First-principles data

Compound  Space group  System  Method  Remark  Defect formation enthalpy ΔHf [eV]
Ta2NbN3  Amm2  neutral Ta_{Nb}, 30-atom cell, chemical potentials of the pure elements  r²SCAN  -  0.07
Rb2Li2ZrTe4  C2  neutral Li-on-Zr antisite, 36-atom cell, from the pure elements  HSE  doubtful: it includes the strain energy of another functional's geometry  2.98
TaPd7  C2/m  neutral V_{Pd} (next to 8 Pd and 4 Ta), 32-atom host supercell, Pd-rich regime  GGA-PBEsol  -  1.93
Ca2Rh4AlSi3  P-4m2  neutral V_{Si} (5-fold site), 40-atom cell, chemical potentials of the pure elements  rev-vdW-DF2  doubtful: it includes the strain energy of another functional's geometry  3.14
HfMn3Pt12  P4/mmm  neutral Mn_{Pt} (site 4 of 5), 32-atom cell, chemical potentials of the pure elements  PET-OMat-S (machine-learned potential)  -  0.40
Zr2MnIr2NiAl2  P-4m2  neutral Al_{Mn}, 32-atom cell, chemical potentials of the pure elements  MACE-MPA-0 (machine-learned potential)  -  0.08
CuZnF5  C2/c  neutral V_{F} (site 1 of 3), 28-atom cell, chemical potentials of the pure elements  WC  not the ground state; doubtful: it includes the strain energy of another functional's geometry  1.22
CaPt4Si2  P42/mnm  neutral V_{Pt}, 28-atom cell, chemical potentials of the pure elements  GGA-PBEsol  -  1.74
YLu2ScO6  R3  neutral Lu vacancy (site 2 of 2), 30-atom cell, from the pure elements  r²SCAN+D3(BJ)-ATM  -  14.38
ZrTi3C2Se2  P3m1  neutral Se_{Ti} (site 1 of 3), 32-atom cell, chemical potentials of the pure elements  GGA-PBEsol  -  5.69
ZrNb2N3  R32  neutral Nb_{Zr}, 48-atom cell, chemical potentials of the pure elements  r²SCAN+D3(BJ)-ATM+SOC  doubtful: it includes the strain energy of another functional's geometry  1.11
Cs2RbGaF6  Fm-3m  neutral Cs-on-Rb antisite, 40-atom cell, from the pure elements  SevenNet-0 (machine-learned potential)  -  0.32
TeI4  P-1  neutral I vacancy (site 4 of 4), 30-atom cell, I-rich  rVV10  -  1.62
Ti4CuAl  P4/mmm  neutral Cu_{Ti} (next to 4 Al and 8 Ti), 24-atom cell, chemical potentials of the pure elements  MS0  doubtful: it includes the strain energy of another functional's geometry  0.43
La2Cu3Ga  Fmmm  neutral La-on-Ga antisite, 36-atom cell, from the pure elements  HSE  doubtful: it includes the strain energy of another functional's geometry  2.15
HfTi3Mo4C8  P2/m  neutral Hf_{Ti} (site 2 of 2), 32-atom cell, chemical potentials of the pure elements  GGA-PBEsol  -  0.19